First-principles data

compound  space group  system  theory  remark  result
Sc₂YInO₆  R3  neutral In self-interstitial, 40 atoms per supercell  r2SCAN meta-GGA  -  calculated largest eigenvalue gap in the neighborhood of the Fermi level 1.436 eV; calculated electronic gap between occupied and empty levels 0.789 eV
ZnSnBr₆  R3  2D sheet, N = 2 layers  PBE+D3  -  energy of cleavage 0.21 J m⁻²
PdHfO₃ (112̄0)  R3̄  d_slab = 8.2 Å  DFT (PBE)  doubtful: the cells may differ in a second way, such as a distortion that only some of them made, so their differences needn't come from the stated change  mean nearest-neighbour distance 2.016 angstrom; minimum interatomic distance 1.907 angstrom
Bi2O2Se  I4/mmm  As substituting for Se, 1 in 5  DFT-LDA  -  largest on-site spin moment 0.515 μB
YInSc₂Al₂N₆  C2  -  WC  -  calculated band gap E_g 1.46 eV
ordered Ga₀.₅Al₀.₅  Pm  neutral vacancy on the Ga sublattice (next to 9 Al and 3 Ga), 32-atom supercell, Ga-rich conditions  DFT (PBEsol)  -  ΔE_f 0.53 eV
m-GaTe  -  -  PBE+D3(BJ)  -  mean interlayer d-spacing 7.266 angstrom
Ta₂TiC₃ (100)  C2/m  d_slab = 6.6 Å  DFT (PBEsol)  -  mean density of states in a window of roughly ±0.2 eV centred on E_F 0.235 states/eV per atom